First-principles data

With ωB97M-V//ωB97X-D3(BJ), we obtain for the reactant complex of the gas-phase ligand exchange ScCp3 + AlCl3 → ScCp2Cl + AlCpCl2 (multiplicity = 1) (remark: not checked against measurements) an enthalpy relative to the separated reactants at 298 K of -109.1 kJ mol⁻¹.
With PBE0-D3(BJ)//ωB97X-D3(BJ), we obtain for the reactant-side complex (gas-phase ligand exchange, WH3F3 + BH3 → WH4F2 + BH2F) (multiplicity = 1) (remark: not checked against measurements) an enthalpy relative to the separated reactants at 298 K of -111.7 kJ mol⁻¹.
With PW6B95-D3(BJ)//ωB97X-D3(BJ), we obtain for the product complex of the gas-phase ligand exchange PtH(CH3)(cod) + BH3 → PtH2(cod) + BH2CH3 (singlet; cod: 1,5-cyclooctadiene) (remark: not checked against measurements) an enthalpy relative to the separated reactants at 298 K of -146.1 kJ mol⁻¹.
With ωB97M-V//ωB97X-D3(BJ), we obtain for the reactant complex of the gas-phase abstraction Rh(MeCp)(chd) + F → Rh(cyclo[CH2CHCHCHCHCH])(MeCp) + HF (doublet; chd: 1,3-cyclohexadiene) (remark: not checked against measurements) an enthalpy relative to the separated reactants at 298 K of -243.5 kJ mol⁻¹.